First-principles data

the gas-phase dissociative ionization e⁻ + AlMe2(NC4H8) → AlMe(NC4H8)⁺ + CH3 + 2 e⁻ (ligand: pyrrolidino) was studied in CCSD(T)//ωB97X-D3(BJ) (remark: not checked against measurements), where its reaction threshold energy from thermochemistry at 0 K equals 9.73 eV. Within hybrid DFT (HSE06), substitutional As on the Al site in corundum (Al2O3) (spin-polarized, total moment 1 μB at charge state -1 and 0 μB at charge state -2) (remark: such barriers missed their lab check, and real ones can be far lower) is found to have a classical barrier for electron capture at charge state -1 (configuration-coordinate diagram) of 0.01 eV and a Marcus barrier for electron capture in charge state -1 of 0.00 eV. CH3O adsorbed on the Ru(0001) surface with 1.9 preadsorbed Cp ligands per nm² (cell cross-section 1.59 nm^2) was studied in r2SCAN+rVV10//rev-vdW-DF2 (remark: the same calculation in rev-vdW-DF2 missed its lab check on clean surfaces), where its formation energy relative to CH4(g), H2O(g) and H2(g) equals 0.44 eV. the gas-phase reaction MoCl5 + Si(CH3)(OSiH3)3 → Mo(CH3)Cl4 + SiCl(OSiH3)3 (second reactant: a molecular model of a methyl; surface modeled: a low-k organosilicate) was studied in ωB97M-V//ωB97X-D3(BJ) (remark: not checked against measurements), where its reaction Gibbs energy ΔrG at 100 °C and 1 bar equals -24.7 kJ/mol, its reaction Gibbs energy ΔrG at 200 °C and 1 bar equals -25.8 kJ/mol, its reaction Gibbs energy ΔrG at 300 °C and 1 bar equals -26.8 kJ/mol and its reaction Gibbs energy ΔrG at 400 °C and 1 bar equals -27.7 kJ/mol. Within r2SCAN+rVV10, GaN(0001) with 75% of the surface Ga atoms terminated by OH and 25% by H2O, after replacement of 5.7 OH/nm² with Cl (1.05 nm^2 surface supercell) (remark: a rebuilt layer, which a real surface needn't reach; the polar slab has an unscreened field; the starting surface has a lower form) is found to have a number of severed backbonds in the slab cell of 6. Within r2SCAN+rVV10, a wurtzite Al0.86B0.14N(0001) capacitor with short-circuited Ta(111) electrodes (8 cation planes thick, ordered alloy with zigzag chains of the rarer cation, bcc Ta strained to fit the film, single domain, at the interface that the polarization points away from) (remark: not checked against measurements; an electrode reconstructed; an interface reacted) is found to have an areal density of Al(film)–Ta(electrode) contacts of 23.3 per nm², a minimum Al(film)–Ta(electrode) interatomic distance d_min of 2.83 Å and an average Al(film)–Ta(electrode) bond length of 3.10 Å. Within HSE06 on r2SCAN+rVV10 geometries, (Mg, Zr) co-doped layered hexagonal AlN with 8.33% Mg and 8.33% Zr on the cation sites, layers held flat (epitaxially strained to the (0001) plane of the wurtzite phase at +2% biaxial strain, single Al40Mg4Zr4N48 SQS) (remark: not checked against measurements) is found to have an energy referenced to the wurtzite film of 190.5 meV per formula unit. Within HSE06 on r2SCAN geometries, an O atom (bonded to 2 In and 1 Ga; 3.71 Å from the defect) at interstitial H (charge +1; as a hydroxyl; nearest metals In at 2.5 Å, In at 2.7 Å, Ga at 2.7 Å, In at 2.7 Å and In at 2.9 Å) in amorphous In-Ga mixed oxide with a molar In-to-Ga ratio of 2:1 (remark: such values missed their lab check; a learned potential made the glass) is found to have an oxygen-17 quadrupolar coupling C_Q of 4.81 MHz. atomic oxygen incorporated interstitially just below the (110)-oriented W surface (weakest-bound of 3 O_ads per cell (5.3 nm⁻²) taken to its lowest-energy O_sub site ≤ 2.15 Å deep, the rest remaining O_ads) was studied in rev-vdW-DF2 (remark: metastable, as a structure with another adatom moved lies lower), where its maximal host-lattice displacement u_max produced jointly by all O atoms in the cell equals 0.73 Å and its energy needed to deform the host lattice to accommodate all O atoms in the cell equals 2.38 eV. Within rev-vdW-DF2//r2SCAN+rVV10, the reaction N-H* + B(NMe2)3 → N-B(NMe2)2* + HNMe2 (first ligand exchange) on β-Si3N4(0001) slab with 6.0 NH2 and 6.0 NH surface sites per nm² (slab area 1.50 nm² per cell) (remark: r2SCAN+rVV10 missed its lab check on barriers) is found to have a ΔE‡ relative to the adsorbed reactants of 2.10 eV, an energy of the transition state with respect to the infinitely separated reactants of 1.40 eV, an Ea,rev (from adsorbed products) of 1.69 eV and an effective barrier with desorption included (largest climb from any state to a later one along the reaction path) of 2.10 eV. Within optB86b-vdW on r2SCAN geometries, Ga_i migration in CTi in Fm-3m (remark: not checked against measurements) is found to have a 3D migration barrier of 3.16 eV, a dissolution energy of Ga at the rate-limiting saddle point (reference: bulk gallium) of 9.18 eV, a relative energy of the true interstitial configuration, referenced to the most stable configuration with the atom on a host site of 1.31 eV and a diffusion barrier between interstitial sites, excluding paths that rest on a host atom's site of 1.85 eV. Within HSE06 on r2SCAN geometries, a Ga atom (bonded to 4 O; 3.76 Å from the defect) at interstitial H (charge -1; as a hydroxyl; nearest metals Ga at 2.4 Å, Ga at 2.5 Å, Ga at 2.6 Å, Ga at 2.6 Å and Ga at 2.9 Å) in amorphous Ga-Zn mixed oxide with a molar Ga-to-Zn ratio of 5:1 (remark: such values missed their lab check; a learned potential made the glass; metals trap two of the electrons; includes a lasting rearrangement of the glass) is found to have a ⁷¹Ga quadrupole coupling C_Q (eQV_zz/h) of 16.5 MHz. Substitutional Ca on the Y site next to substitutional Si on the Y site in cubic O3Y2 (charge 0, on the Y site with 6 O at 2.25 to 2.33 Å, atom: Ca with 6 O at 2.26 to 2.78 Å, part of the defect) was studied in DFT (r2SCAN), where its QTAIM atomic charge of Ca in the ground state equals 1.57 e. Substitutional Fe on the Hf site in HfO4Si in I41/amd (charge -1, spin 5/2, about D2d symmetry, nucleus: O with 1 Si at 1.62 Å, 1 Fe at 2.07 Å and 1 Hf at 2.23 Å, 2.07 Å from the atom with the most spin, mean of 4 alike) was studied in hybrid DFT (HSE06), where its ¹⁷O principal hyperfine coupling constant (smallest in magnitude) equals -11.4 MHz, its ¹⁷O principal hyperfine coupling constant (middle by magnitude) equals -12.8 MHz, its ¹⁷O HFC principal value Aii (greatest in magnitude) equals -18.8 MHz and its core correction A1c to the ¹⁷O Fermi-contact hyperfine coupling equals 1.84 MHz. Within rev-vdW-DF2//r2SCAN+rVV10, the reaction HF(g) → F(surface) + 1/2 H2(g) on Au(111) surface carrying 20.6 adsorbed fluorine atoms per nm², with no termination before adsorption (0.87 nm^2 surface supercell) (remark: r2SCAN+rVV10 missed its lab check; a rebuilt layer, which a real surface needn't reach) is found to have an avg. reaction energy, zero to current coverage of 1.18 eV. Within rev-vdW-DF2, an ordered monolayer of the phosphonic acid C11H26NO3P (R-PO(OH)2 → RPO3H* + ½ H2, R = 11-aminoundecyl) on Ag(111) (clean surface) (4.63 molecules per square nanometre, with 1 in the computational cell) (remark: this kind of calculation missed its lab check) is found to have a d_SAM (top uncoated-surface atom to top adsorbate atom, excl. H) of 15.0 Å. a cluster of 5 aluminum atoms on the otherwise adsorbate-free (110) face of rutile TiO2 (most stable configuration found, no reaction with the surface) was studied in r2SCAN+rVV10 (remark: this method missed its lab check; an atom lies within the surface; the lowest form lies wholly beneath the top layer; the intact adatom is only metastable; depends on the slab's thickness), where its binding energy per atom relative to isolated adatoms (positive = bound) equals -0.43 eV and its ΔE for detaching one adatom to infinite separation on the surface equals -0.72 eV. Within r2SCAN+rVV10, antipolar o-ZrO2 (Pbca) doped with 6.25 cat.% V and with N on 3.12% of the anion sites (relaxed lattice parameters and positions (zero stress), one Zr30V2O62N2 SQS, no configurational averaging) (remark: not checked against measurements) is found to have a ΔE relative to the polar Pca2_1 phase of -1.3 meV per formula unit. An In atom (with a share of the trapped electrons; neighbours O at 2.14, 2.16, 2.29 and 2.41 Å; nearest metal Ga at 2.66 Å; 1.81 Å from the defect) at an O vacancy (charge 0; the missing O was bonded to 1 In and 2 Ga; nearest metals In at 1.8 Å, Ga at 1.8 Å, Ga at 3.0 Å, Ga at 3.1 Å and Ga at 3.5 Å) in amorphous In-Ga mixed oxide with a molar In-to-Ga ratio of 1:5 was studied in HSE06 on r2SCAN geometries (remark: such values missed their lab check, which had only other elements; a learned potential made the glass), where its quadrupole coupling constant C_Q of ¹¹⁵In equals -326 MHz and its quadrupolar asymmetry parameter ηQ equals 0.33. Within r2SCAN ΔSCF on r2SCAN+rVV10 geometries, a surface Zr atom (bonded to 6 O, and to O of the adsorbate; 1.5 Å below the adsorbate-free surface's top heavy atom) beside intact adsorbed BuPO3H2 on hydroxylated (-111) face of monoclinic-phase ZrO2 bearing 4.5 bridging OH groups per square nanometer (adsorbed at an areal density of 0.75/nm²) (remark: its lab check passed, but had no case like this; at best metastable, as a reacted form is lower; less sure for a transition metal in a compound) is found to have a Zr 3d5/2 binding energy shift relative to the substrate peak of -0.11 eV, a Zr 3d5/2 CLS in the initial-state approximation, relative to the substrate peak of -0.24 eV and a core-hole screening contribution to the Zr 3d5/2 BE shift relative to the substrate signal of 0.13 eV. Within binary-encounter-Bethe (BEB) theory on G0W0 levels//ωB97X-D3(BJ), gaseous GaBr3(PMe3) (name: tribromo(trimethylphosphine)gallium) (remark: this method missed its lab check) is found to have a peak total electron-impact ionisation cross-section of 28.7 Å². Within hybrid DFT (HSE06), substitutional Y on the Ge site in tetragonal GeO2 (charge +1, spin 1, about C2v symmetry, nucleus: O with 3 Ge at 1.87 to 1.92 Å, 2.55 Å from the atom with the most spin, mean of 4 alike) is found to have a p contribution to the site's PAW-sphere spin magnetisation of 0.027 electrons. Within PBEsol on HSE06 geometries, Y on Zr's site next to Y on Zr's site in ZrSiO4 in I41/amd (charge -1, spin 1/2, about Cs symmetry, nucleus: O with 1 Si at 1.60 Å and 2 Zr at 2.15 to 2.30 Å, 2.65 Å from the atom with the most spin, mean of 2 alike) is found to have an isotropic ¹⁷O HFCC of -1.40 MHz, an anisotropic ¹⁷O hyperfine coupling constant b (A∥ = a + 2b) of -8.81 MHz and a N↑ − N↓ in the atom's Voronoi cell of 0.054 electrons. Within DFT (r2SCAN), Ta_i migration in CW2 in P-31m is found to have a q_Bader(Ta) at the transition state of 0.85 e, a m_Ta at the TS of 0 μ_B, a V_rel (saddle point) of 20.9 Å^3, a minimum Ta-C distance at the transition state of 2.21 Å and a minimum Ta-W distance at the transition state of 2.49 Å. Within binary-encounter-Bethe (BEB) theory on G0W0 levels//ωB97X-D3(BJ), gaseous Si(vinyl) (name: vinylsilicon) (remark: this method missed its lab check) is found to have a peak total electron-impact ionisation cross-section of 9.57 Å². Within ωB97X-D3(BJ), the gas-phase reaction HfI4 + CH3SH → Hf(CH3S)I3 + HI is found to have a r(Hf–S) for the bond formed in the first product of 2.36 Å, a MBO(Hf–S) for the new bond in the first product of 1.24, a q_Hirshfeld(Hf) in product 1 of 0.41 e, a length of the newly formed H–I bond in the second product of 1.61 Å and a Mayer bond index for the H-I bond formed in the second product of 0.99. Substitutional Ca on the In site in c-In2O3 (C2 site of the In sublattice, net charge +1, 1x10^20 defects per cm^3, RTA solution at 300 K, ignoring scattering by free electrons and holes) was studied in PBEsol (partly with r2SCAN force constants) + T-matrix and Boltzmann transport (remark: the same calculation in r2SCAN missed its lab check on dopants that give free carriers; the defect's scattering is probably a little low), where its vibrational frequency below which modes carry 50% of the phonon heat flux equals 1.3 THz and its cutoff phonon mean free path for 50% accumulation of κ_lat equals 130 nm. Within DFT (r2SCAN), an O atom (bonded to 2 Ga and 1 Zn; to 2 Ga and 2 Zn without the defect; 3.09 Å from the defect) at interstitial H (charge -1; as H on metal; nearest metals Zn at 1.6 Å, Zn at 1.8 Å, Ga at 2.5 Å, Zn at 3.1 Å and Zn at 3.3 Å) in amorphous InGaZnO_x (In/Ga/Zn molar ratio 1/3/6) (remark: such values missed their lab check; a learned potential made the glass; usually not the lowest form at this charge) is found to have an oxygen-17 quadrupolar coupling C_Q of -3.03 MHz and a quadrupolar asymmetry parameter ηQ of 0.86. An O atom (bonded to 4 In; 3.97 Å from the defect) at interstitial H (charge -1; as H on metal; nearest metals In at 1.8 Å, In at 2.1 Å, In at 2.8 Å, In at 3.1 Å and In at 3.2 Å) in amorphous In-Zn mixed oxide with a molar In-to-Zn ratio of 5:1 was studied in DFT (r2SCAN) (remark: not checked against measurements; a learned potential made the glass; usually not the lowest form at this charge; without the cell's charged background, about 0.2 eV higher per unit of positive charge; with the core hole its sign may differ), where its initial-state ΔBE(O 1s) vs. the O mean in the defect-free film equals 0.35 eV and its initial-state oxygen 1s core-electron binding energy minus that of the same atom without the defect equals 0.06 eV. Within hybrid DFT (HSE06), wurtzite-type ZnS with calcium substituted on 8.33% of the cation sites (σ = 0, monodomain, single SQS configuration, Zn44Ca4S48) (remark: not checked against measurements) is found to have a C11 of 110 GPa, a C12 of 55 GPa, a C13 of 46 GPa, a C33 of 111 GPa and a C44 of 26 GPa. Within harmonic transition-state theory on r2SCAN+rVV10//rev-vdW-DF2, SiICH2CHCH2* dissociation to SiCH2CHCH2* + I* on the CoSi2(110) surface exposing both Co and Si (remark: the same calculation in rev-vdW-DF2 missed its lab check on barriers) is found to have a 300 °C reverse rate constant per site at unit coverages, log10(k/s⁻¹) of 4.9. Within LAK with a full core hole on r2SCAN geometries, an O atom (neighbours Ga at 1.85 Å (which has 4 O), Ga at 1.90 Å (3 O), Ga at 1.93 Å (4 O); 2.2 Å from the defect) at an O vacancy (charge 0; the missing O was bonded to 4 Ga; nearest metals Ga at 1.8 Å, Ga at 2.1 Å, Ga at 2.3 Å, Ga at 2.3 Å and Ga at 3.2 Å) in amorphous In-Ga mixed oxide with a molar In-to-Ga ratio of 1:2 (1 eV line broadening, absolute energy scale set by the measured peak of ZnO) (remark: not checked against measurements; a learned potential made the glass) is found to have a σ_peak (O K-edge absorption, 1st of 2 peaks) of 1.17 Mb and an absolute height of the 2nd of 2 peaks in the oxygen K-edge absorption spectrum of 0.59 Mb.